{"compound": "amorphous-phase InGaZnO4", "system": "O atom (bonded to 1 In, 1 Ga and 1 Zn; 3.24 Å from the defect) at an O vacancy (charge 0; the missing O was bonded to 3 In and 1 Ga; nearest metals In at 1.9 Å, In at 2.0 Å, In at 2.5 Å, Ga at 2.5 Å and Ga at 2.9 Å)", "method": "DFT (r2SCAN)", "remark": "such values missed their lab check; a learned potential made the glass", "nuclear quadrupole coupling constant C_Q of ¹⁷O [MHz]": -4.67, "electric-field-gradient (EFG) asymmetry η": 0.51}